First-principles data

Within r²SCAN, Sc6Mg2Fe [Amm2] is found to have a computed E_gap of 0.0 eV. Mo6Ni3IrN2 [P21] was studied in r²SCAN, where its computed E_gap equals 0.0 eV. CmBN2 [R-3c] was studied in HSE06, where its computed E_gap equals 3.4 eV. PbY2Br2 [R-3m] was studied in HSE06, where its computed E_gap equals 0.3 eV. Within r²SCAN, YPd7Sn2 [I4/mmm] is found to have a computed E_gap of 0.0 eV. Within HSE06, PuBr3Cl [Imma] is found to have a computed E_gap of 1.7 eV. C4H4ClNOS [P21/c] was studied in r²SCAN+rVV10, where its computed E_gap equals 3.3 eV. TlInPo2 [I4/mcm] was studied in HSE06, where its computed E_gap equals 0.5 eV. Within HSE06, Rb2FeSnBr6 [Immm] is found to have a computed E_gap of 2.6 eV. MgCdSeS [P3m1] was studied in GW (G0W0 from r²SCAN), where its computed E_gap equals 3.0 eV. Within HSE06, NaLiCeS3 [P21/m] is found to have a computed E_gap of 2.1 eV. Within HSE06, Au9InSn2 [P-1] is found to have a computed E_gap of 0.0 eV. Y3UO7 [Cmcm] was studied in HSE06, where its computed E_gap equals 3.5 eV. Sr2BiF [Cmce] was studied in HSE06, where its computed E_gap equals 0.8 eV. Within HSE06, Np2BrF6 [C2/m] is found to have a computed E_gap of 0.3 eV. Within r²SCAN, YPt6Sb [P4/mmm] is found to have a computed E_gap of 0.0 eV. Within r²SCAN+rVV10, C12H18N2S4 [P21/c] is found to have a computed E_gap of 3.9 eV. Within HSE06, NaLi3Ni4F12 [Im-3] is found to have a computed E_gap of 6.4 eV. Within HSE06, C14H14N2O3 [P-1] is found to have a computed E_gap of 3.2 eV. KFeMo2O8 [C2/c] was studied in HSE06, where its computed E_gap equals 3.9 eV. Within HSE06, NaLa2PaO6 [R3] is found to have a computed E_gap of 5.4 eV. Sc2Hf2BiSb [I4mm] was studied in r²SCAN, where its computed E_gap equals 0.0 eV. KNaRhF6 [P312] was studied in HSE06, where its computed E_gap equals 2.4 eV. Within HSE06, Ag2HgGeTe3S [Cm] is found to have a computed E_gap of 0.8 eV. Within r²SCAN, Au3AlSn [C2/m] is found to have a computed E_gap of 0.0 eV. Within HSE06, Rb3CuF7 [P4/mbm] is found to have a computed E_gap of 0.6 eV. Rb2PrDyTe4 [P2/m] was studied in HSE06 (remark: 4f levels left out), where its computed E_gap equals 1.9 eV. Within HSE06, Ba2AuAs [Fm-3m] is found to have a computed E_gap of 0.9 eV. Ag5SbO4 [C2/m] was studied in r²SCAN, where its computed E_gap equals 0.0 eV. NiRhPd2 [Cm] was studied in r²SCAN, where its computed E_gap equals 0.0 eV. Within HSE06, BaSrTaN3 [C2/c] is found to have a computed E_gap of 2.3 eV. Within r²SCAN, Y3Pt2AuZn3 [P-62m] is found to have a computed E_gap of 0.0 eV.